DFT results

Task: estimate the HSE result for a neutral Ge-on-Si antisite (next to 3 Ge and 1 Si) in SiGe (Cm) (36-atom cell).
Answer: calculated widest gap in the density of states around E_F 1.065 eV and calculated E_LUMO − E_HOMO 1.065 eV
In experiments on Si0.5Ge0.5 (alloy, amorphous), the optical gap is 1.43 eV (film, hydrogenated a-Si,Ge:H, about 50 at.% Ge, magnetron sputtered, Tauc plot).

Task: estimate the GGA-PBEsol result for Zr₃O (P6₃22).
Answer: density of states within about 0.4 eV of the Fermi energy 0.688 states/eV per atom

Q: What does GGA-PBEsol give for a (1 0 0)-oriented surface of Co₂NiSi₆ (I4/mmm) (slab thickness = 3.8 Å)?
A: The density of states within about 0.2 eV of the Fermi energy is 0.496 states/eV per atom.

Q: What does MACE-MPA-0 (machine-learned potential) give for a neutral Hf vacancy (15-fold site) in Hf5Ga3 (P63/mcm) (32-atom cell, Ga-rich)?
A: The defect formation energy is 2.37 eV.

Task: estimate the GGA-PBEsol result for a (1 0 0)-oriented surface of FeCoNi (C2/m) (slab thickness = 18.1 Å).
Answer: surface energy γ 2.33 J/m²

Q: What does DFT-LDA give for the (101) surface of CaCo2As2 (I4/mmm) (11.2 Å film) (remark: doubtful: it includes the strain energy of another functional's geometry)?
A: The surface energy γ is 1.30 J/m².

Task: estimate the GGA-PBE result for a neutral Ta-on-Y antisite in M'-YTaO4 (P2/c) (24-atom cell).
Answer: net spin magnetic moment per cell 1.998 μ_B and largest atomic spin magnetic moment 0.903 μ_B

Task: estimate the HSE result for a (1 0 0)-oriented surface of Pb₃S₂Se (C2/m) (slab thickness = 19.3 Å).
Answer: calculated electronic band gap 1.01 eV